{"compound": "Li2Ti3Pt2AuIn3", "space_group": "I-4m2", "system": "start: r²SCAN", "method": "G₀W₀@r2SCAN", "min. Eg^dir (G0W0, r2SCAN start) [eV]": 0.95, "lowest direct bandgap relative to the fundamental bandgap (one-shot GW from r2SCAN) [eV]": 0.11}
{"compound": "Cs2SiP2", "space_group": "Ibam", "method": "DFT (r2SCAN)", "ΔEf [eV/atom]": -0.62}
{"compound": "ZrVO3", "space_group": "R3c", "method": "r2SCAN+U", "density [g cm⁻³]": 5.35, "energy relative to competing phases [meV/atom]": 35}
{"compound": "delafossite CuScO2", "space_group": "R-3m", "method": "r2SCAN+U", "bulk modulus [GPa]": 148}
{"compound": "Sr4Dy4AgCu2AuTe6Se6", "space_group": "Pm", "system": "temperature: 300", "method": "r2SCAN+rVV10", "phonon thermal conductivity along the c axis at 300 K from r2SCAN Boltzmann transport calculations [W/m·K]": 0.53}
{"compound": "KTlIn2TeSe3", "space_group": "C2", "system": "temperature: 600, bands: hse06, carriers: electrons, doping: 19", "method": "r2SCAN's bands fitted to HSE06's (with spin-orbit coupling)", "band gap used in the calculation (HSE06 with spin-orbit coupling) [eV]": 2.18}
{"compound": "Y2Pt3Cu", "space_group": "R-3m", "method": "DFT (r2SCAN)", "average volume per atom [A^3/atom]": 18.1}
{"compound": "Sc3Ta3Au4", "space_group": "P4/mmm", "method": "DFT-PBEsol", "magnetic moment per atom [Bohr magnetons per atom]": 0.00}
{"compound": "ordered Ga0.625Al0.375As", "space_group": "P-4", "method": "HSEsol", "magnetic moment per atom [Bohr magnetons per atom]": 0.00}
{"compound": "Cs3ReO5", "space_group": "P212121", "system": "(010) surface", "method": "DFT (r2SCAN)", "surface energy γ [J/m^2]": 0.22}
{"compound": "tetragonal molybdenum disilicide", "method": "r2SCAN's bands fitted to HSE06's (with spin-orbit coupling)", "Eg used (HSE06+SOC, < 0 for band overlap) [eV]": -0.96}
{"compound": "Pb2FeNbO6", "space_group": "R3", "method": "r2SCAN+U", "magnetic moment per atom [Bohr magnetons per atom]": 0.00}